Simulation summary

According to LAK on r2SCAN geometries, an O atom (bonded to 1 In and 2 Ga; 3.36 Å from the defect) at interstitial H (charge +1; as a hydroxyl; nearest metals In at 2.4 Å, In at 2.4 Å, In at 2.7 Å, Ga at 2.7 Å and Ga at 2.9 Å) in a-InGaO (In:Ga = 2:1) (remark: such values missed their lab check; a learned potential made the glass) has a C_Q(¹⁷O) of 5.17 MHz.
According to r2SCAN+rVV10, the band of the bend of OH bonded to Si (mixed with the Si-O stretch of OH bonded to Si; motion of the slab's own bonds; the lower in wavenumber of 2 such; one mode per cell) at the reacting site before the step O-SiMe3* + HfCl4 → O-HfCl3* + SiMe3Cl (earlier: SiMe3(NMe2) binds at O-H and loses NMe2 as HNMe2) on hydroxylated α-cristobalite SiO₂(101) (single silanols, 4.9 OH/nm²) (simulation cell of 1.6 nm²) (remark: such values missed their lab check in r2SCAN+rVV10) has a harmonic wavenumber of 885 cm-1.
According to hybrid DFT (HSE06), the N-Ta pair (N_O–Ta_Zr) in monoclinic ZrO₂ (P2₁/c) (charge -1, spin 1/2, on the O site with 4 Zr at a mean 2.21 Å, about C1 symmetry, nucleus: Zr with 6 O at 2.08 to 2.29 Å and 1 N at 2.12 Å, 3.93 Å from the atom with the most spin) (remark: hardly checked against measurements for such a metal; the isotropic part is numerically unsure by about 3 MHz; the isotropic part lacks core polarization) has a zirconium-91 principal hyperfine coupling (smallest in magnitude) of -1.35 MHz, an intermediate-magnitude principal value of the ⁹¹Zr hyperfine tensor of -3.04 MHz and a ⁹¹Zr principal hyperfine coupling constant of largest magnitude of -5.53 MHz.
According to LAK ΔSCF on r2SCAN geometries, an In atom (neighbours O at 2.10, 2.19, 2.21 and 2.28 Å; H at 1.81 Å; nearest metal In at 3.02 Å; 1.81 Å from the defect) at an O vacancy holding two H (charge 0; as two H on metals; the missing O was bonded to 4 In; nearest metals In at 2.1 Å, In at 2.3 Å, In at 2.4 Å, In at 2.8 Å and Zn at 3.7 Å) in a-InZnO (In:Zn = 2:1) (remark: not checked against measurements; a learned potential made the glass) has a core-electron binding energy shift ΔCEBE of In 3d from the In mean in the defect-free film of 0.25 eV.